- Ca2MgAl2Se6 in P1: PBEsol calculated VBM–CBM gap 1.9 eV
- MgZr6Sn intermetallic in P-6m2: LDA (remark: doubtful: it includes the strain energy of another functional's geometry) formation energy per atom -0.2 eV/atom
- YAu2Al in Fm-3m, on the lattice of YAu2In: SCAN density of electronic states g(E) within roughly 0.2 eV on either side of the Fermi level 0.419 states/eV per atom, Fermi-surface average of vF 8.561 10⁵ m/s
- NiCu2Sn4 intermetallic in C2/m, uniaxial strain ε = -1% along [001]: HSE06 V/N 19 A^3/atom
- AuAlS2 (gold aluminum sulfide) in R-3m: rev-vdW-DF2 frequency of the lowest Γ-point optical mode (negative values denote imaginary frequencies) 85.17 cm-1
- Ga3GeCN3 in Pm, in the Ga3SiCN3 lattice: HSE06 calculated Eg^dir 3.539 eV
- CdIn4P4Se in R3m, under +2.4% shear between [1-100] and [11-20]: TASK calculated VBM–CBM gap 1.5 eV
- ordered Mo0.5W0.5Se3 in P4/n: PBEsol (remark: doubtful: it relaxed to a cell whose proportions differ from the given one's by over 8%) V/N 28 A^3/atom
- CaHfN2 (calcium hafnium nitride) in P4/nmm: r²SCAN mean electronic dielectric constant ε∞ 5.997, directionally averaged long-wavelength refractive index 2.449, frequency of the lowest Γ-point optical mode (negative values denote imaginary frequencies) 10.37 cm-1
- MoAl5 intermetallic in P-62m: HISS calculated VBM–CBM gap 0.0 eV
- NaSeO4 in P-1: PBEsol+D3 calculated Eg^dir 3.069 eV
- ScAsSSe3 in P1: optB88-vdW V/N 26 A^3/atom
- L12 MgAl3: r²SCAN (remark: doubtful) Fermi-surface average of vF 13.47 10⁵ m/s
- LaCo2Ag in P4/mmm: MACE-MPA-0 (machine-learned potential) Hill shear modulus 39.68 GPa, E_Hill 105.0 GPa, elastic stiffness coefficient c11 142.7 GPa, elastic stiffness coefficient c12 73.19 GPa, elastic stiffness coefficient c13 78.80 GPa, elastic stiffness coefficient c33 141.1 GPa
- Cu2CdZrS2Se2 in Fmm2: HSE06 calculated VBM–CBM gap 1.9 eV
- SnSeTe in P-3m1: LDA (remark: without LO-TO splitting) top zone-centre optical mode 182 cm-1